{"formula": "HgMg2Te4Zn", "sg": "#25", "xc": "r2SCAN", "mean electronic relative permittivity": 7.057, "long-wavelength refractive index (mean over directions)": 2.656}
{"formula": "Al2As2InP", "sg": "#44", "case": "at 2 GPa", "xc": "PBEsol", "longest distance from In to its first shell of neighbours [Å]": 2.608, "change in volume [%]": -2.637}
{"formula": "Mg2Zr3", "sg": "#166", "case": "on the lattice of Ti3Mg2", "xc": "HSE06", "density of states within about 0.2 eV of the Fermi level [states/eV per atom]": 0.835}
{"formula": "BaRhAs2", "sg": "R-3m", "xc": "r2SCAN", "resistivity times mean free path, ρλ (in the basal plane) [10⁻¹⁶ Ω m²]": 15.59, "resistivity times mean free path, ρλ (along c) [10⁻¹⁶ Ω m²]": 35.76}
{"formula": "CsSe2Y", "sg": "#166", "xc": "PBEsol", "elastic constant C13 [GPa]": 23.72, "elastic constant C33 [GPa]": 76.99, "elastic constant C44 [GPa]": 24.78, "Poisson's ratio (Hill average)": 0.250, "longitudinal speed of sound in a polycrystal [km/s]": 3.719, "transverse speed of sound in a polycrystal [km/s]": 2.147}
{"formula": "CoCuTi2", "sg": "#44", "case": "on the lattice of CoCuAl2", "xc": "HSE06", "density of states within about 0.2 eV of the Fermi level [states/eV per atom]": 0.578, "mean Fermi velocity [10⁵ m/s]": 3.695}
{"formula": "PdGeSe4", "sg": "P2/m", "xc": "r2SCAN+D3(BJ)", "density of states within about 0.2 eV of the Fermi level [states/eV per atom]": 0.122}
{"formula": "As2BaGeO8", "sg": "#12", "xc": "GW (G₀W₀@r2SCAN)", "theoretical smallest direct gap [eV]": 6.129}